Computed values

formula  symmetry  case  functional  average nearest-neighbor outward relaxation at the defect site [Å]  maximum displacement of a host atom from its unrelaxed position [Å]
ordered Ge2.5Si0.5N4  Pm, no. 6  neutral N vacancy (site 7 of 8), 28-atom cell  DFT (PBEsol)  -0.115  0.158